Simulation summary

Ag guest atoms at the symmetric (10-12)[1-210] tilt boundary of hcp Ru, substitutional at Ru site, 2.92 solute atoms/nm² by PBEsol + Landauer transport (remark: the same calculation in r2SCAN missed its lab check on pure metals' clean boundaries; may not be converged) => excess specific resistance relative to the clean boundary 0.045 fΩ m², area-normalized resistance 0.589 fΩ m², mean electron reflectance 50.5 %, area-normalized Landauer conductance 0.8568 ×10¹⁵ S/m²
antipolar orthorhombic (Pbca) ZrO2 with Ce on 6.25% of the cation sites, with the dopants filling adjacent cation planes in turn, normal to the polar phase's c axis, unstrained Zr30Ce2O64 supercell by HSE06 on r2SCAN+rVV10 geometries (remark: not checked against measurements) => calculated band gap (counting any defect levels) 4.10 eV
α-cristobalite SiO2(101) surface with 4.9 Si-CH3 groups per nm², C atom (in C4F6; bonded to 2 F and C) of reacted hexafluorobutadiene (turned into C5H3F6 (with CH3 from the slab, on Si)), θ = 0.61 nm⁻² by HSE06 ΔSCF on r2SCAN+rVV10 geometries (remark: not checked against measurements; other products may be lower) => C 1s core-electron binding energy shift (ΔCEBE) relative to C bound to 2 F and C in an isolated C4F6 molecule -1.54 eV
NH3 adsorbed on Si-terminated tetragonal MoSi2(112) by optB88-vdW//rev-vdW-DF2 (remark: the same calculation in rev-vdW-DF2 missed its lab check) => E_ads (negative if bound) -0.91 eV
one Cu atom on free-standing monolayer 1H-WSe2 with O in place of one Se of the upper face, where it lands from above by r2SCAN+rVV10 (remark: this method missed its lab check) => out-of-plane position relative to the sheet center plane 2.71 angstrom
amorphous phase of In-Ga-Zn-O with 1:1:2 cation stoichiometry, Ga atom (bonded to 4 O; to 5 O without the defect; 3.97 Å from the defect) at interstitial H (charge -1; as H on metal; nearest metals Ga at 1.7 Å, In at 1.9 Å, Zn at 2.7 Å, In at 3.1 Å and Zn at 3.2 Å) by LAK on r2SCAN geometries (remark: such values missed their lab check; a learned potential made the glass; usually not the lowest form at this charge) => ⁷¹Ga quadrupolar coupling constant C_Q -14.2 MHz
pristine molybdenum (110) surface, one impact of a neutral 25 eV Ar atom, normally incident, aimed 0.87 Å from a top-layer Mo atom and 0.84 Å from one 2.1 Å deep, substrate temperature 0 K, depths relative to the highest substrate atom, negative above it by r2SCAN molecular dynamics (remark: one trajectory, not a mean) => kinetic energy (KE) of the substrate atoms at a simulation time of 1.2 fs 0.00 eV, kinetic energy (KE) of the substrate atoms at a simulation time of 7.1 fs 0.00 eV, kinetic energy (KE) of the substrate atoms at a simulation time of 13 fs 0.00 eV, kinetic energy (KE) of the substrate atoms at a simulation time of 19 fs 0.00 eV, kinetic energy (KE) of the substrate atoms at a simulation time of 25.3 fs 0.25 eV, kinetic energy (KE) of the substrate atoms at a simulation time of 30 fs 2.95 eV
C54 TiSi2, Y_Ti by GGA-PBEsol (remark: not checked against measurements) => Ω_rel 14.7 Å^3, slope of the defect formation energy versus biaxial strain in the (001) plane (tensile positive) -209 meV/%, strain derivative of the defect formation energy under uniaxial tension along [100] -95 meV/%
aqueous conversion of [Fe(C2H6NO)(H2O)4]²⁺ (octahedral, sextet, ligand bound by 1 alcohol O and 1 amine N) to [Fe(C2H7NO)(OH)(H2O)4]²⁺ (octahedral, sextet, ligand bound by 1 alcohol O, protonated at amine N), balanced by liquid water; ligand, in any protonation state: ethanolamine by r2SCAN-D4/SMD//B3LYP-D4 with no outer waters (remark: not checked against measurements) => standard free energy change ΔG° at 25 °C -9.4 kJ mol⁻¹
polar o-phase (Pca21) ZrO2 (011) film with 8 layers of metal ions and vacuum on both sides, polar along c, 1 O removed from each face per 38 Å² cell and 2 F added per O removed, polarity labels refer to the as-cut slab by r2SCAN+rVV10 (remark: not checked against measurements; the film left that phase as it relaxed, and what it became depends on the search) => slab excess energy over the bulk crystal and isolated HF and H2O at 0 K, divided by the combined area of both faces 0.609 J m⁻², ΔE vs. bulk m-phase (P21/c) and free HF and H2O at 0 K 214.5 meV per cation, difference in vacuum energy level, positively poled face minus negatively poled face -0.11 eV
a-In-Ga-O (In:Ga = 1:2) containing an H_i defect, averaged over samples, Fermi level at EC, chemical potential from ½H2 by HSE06 (relaxed in HSE06) (remark: a learned potential made the glass; the activation energy is too high, to judge by measurements) => E_f + Em (lowest formation energy, long-range migration barrier), q = +1 0.59 eV
4H-SiC, N_C-Va_Si pair, 4H polytype, charge -2, spin 1/2, on the hexagonal site of C and the quasi-cubic site of Si, about C1 symmetry, nucleus: Si with 4 C at 1.84 to 1.90 Å, 1.84 Å from the atom with the most spin by r2SCAN on HSE06 geometries (remark: the isotropic part lacks core polarization) => isotropic hyperfine interaction with the ²⁹Si nucleus 30.3 MHz, anisotropic ²⁹Si hyperfine constant b (A∥ = a + 2b) 1.22 MHz
amorphous InGaZnO4 of low density (5.53 g/cm³), O atom (bonded to 2 In, 1 Ga and 1 Zn at 1.98 to 2.29 Å), defect-free, quenched sample 1 by LAK on r2SCAN geometries (remark: such values missed their lab check; a learned potential made the glass) => ¹⁷O quadrupolar coupling constant C_Q -2.38 MHz
adsorbate-free Mo(110) against non-crystalline Si3N4 with 4.3 NH2 and 4.3 NH per square nanometre, initial uptake of tetrakis(dimethylamido)molybdenum after the inhibitor (dimethylamino)trimethylsilane (100 Pa; a layer with a one-molecule gap in each cell wherever it stays), at 10 Pa precursor by transition-state theory on optB88-vdW//r2SCAN+rVV10 (no better than guessing on published processes) (remark: r2SCAN+rVV10 missed its lab check on sticking probabilities; first steps on ideal surfaces, not a film's selectivity; one patch of a glass that a learned potential made; the reference surface relaxed to a lower form; the slab has a lower form; this approach missed its lab check on selectivity; uptake on Mo(110) may be too high) => log10 of the ratio of the uptake rate on Mo(110) to that on Si3N4 at 150 °C 3.6, log10 of the ratio of the uptake rate on Mo(110) to that on Si3N4 at 250 °C 4.2, log10 of the ratio of the uptake rate on Mo(110) to that on Si3N4 at 350 °C 4.6
the gas-phase dissociative ionization e⁻ + SO2(OH) → SO(OH) + O⁺ + 2 e⁻ by PBE0-D3(BJ)//ωB97X-D3(BJ) (remark: not checked against measurements) => thermochemical threshold at 0 K 17.63 eV
gas-phase Cl-loss channel [GeCl2(CO)]⁺ → [GeCl(CO)]⁺ + Cl by ωB97M-V//ωB97X-D3(BJ) (remark: not checked against measurements) => reaction energy for dissociation at 0 K 1.45 eV
an O vacancy near the interface of monoclinic HfO2(001) on amorphous SiO2, 5.9 Å into the monoclinic HfO2 from interface 1, total charge 0, reaction: among the atoms of the O vacancy + H2, a step that breaks Hf-H, Hf-H and Hf-H and forms Hf-H and Hf-H by RPBE (remark: one path at one site in one model; a more direct path may be much lower; not checked against measurements) => activation barrier in the forward direction 0.16 eV, reverse reaction barrier 0.11 eV
wurtzite GaN (P6_3mc, No. 186), F_i, charge 0, spin 1/2, about Cs symmetry, nucleus: Ga with 4 N at 1.93 to 1.95 Å, 4.1 Å from the atom with the most spin, mean of 2 alike by PBEsol on HSE06 geometries (remark: this charge is never the stable one; the isotropic part lacks core polarization) => A_iso(⁶⁹Ga) -2.09 MHz, b(⁶⁹Ga) (axial hf term, A∥ = a + 2b) 2.40 MHz
RuAl (Pm-3m), step along [010] on the Al-ended (100) surface, unreconstructed, one layer high, from the vicinal (201) surface with terraces 6.0 Å wide, lowest-energy edge termination in PBEsol at midway chemical potentials, whose least coordinated atom is Al with 6 neighbours, with 0.5 more Al atoms per period than the crystal and its terraces would have by RPBE on rescaled PBEsol geometries (remark: such dipoles came out smaller than the few measured ones) => dipole moment per step-edge period μ_step (positive for a work function decrease) -0.405 D
ZB GaAs, Mo_i by DD-RSH-CAM => Mo–Ga nearest-neighbour bond length for charge +2 2.57 angstrom, Mo–Ga nearest-neighbour bond length for charge +1 2.53 angstrom, Mo–Ga nearest-neighbour bond length for charge 0 2.53 angstrom
substitutional Sb on the Sn site in a freestanding puckered SnS monolayer by dielectric-dependent range-separated hybrid r2SCAN (remark: such values missed their lab check) => (1+/1-) defect level above the top of the valence band 1.93 eV, (1+/1-) defect level below the bottom of the conduction band 1.15 eV, (+1/-1) transition level referenced to vacuum -3.74 eV
dissociative (e,2e) reaction of gas-phase GeBrI leading to neutral GeBr and the I⁺ ion by r2SCAN-D4//ωB97X-D3(BJ) (remark: not checked against measurements) => thermochemical threshold at 0 K 13.18 eV
elementary step Al(CH3)2ClF* → Al(CH3)2F* + Cl* on the Al3Ta(110) surface by non-spin-polarized r2SCAN+rVV10//rev-vdW-DF2 in VASP (remark: the same calculation in rev-vdW-DF2 missed its lab check; these minima needn't be the lowest) => Ea (forward, from the last local minimum before the TS) 0.727 eV, reverse activation energy relative to the adjacent product-side local minimum 0.108 eV
gaseous Hf(OiPr)2, name: diisopropoxohafnium by binary-encounter-Bethe (BEB) theory on Hartree-Fock orbitals with an ωB97M-V threshold (remark: not checked against measurements; Hartree-Fock's electronic state may differ from DFT's) => Maxwellian EII rate coefficient at kT_e = 2 eV 2.1e-15 m³/s, Maxwellian EII rate coefficient at kT_e = 3 eV 9.3e-15 m³/s, Maxwellian EII rate coefficient at kT_e = 5 eV 4.1e-14 m³/s, Maxwellian EII rate coefficient at kT_e = 10 eV 1.8e-13 m³/s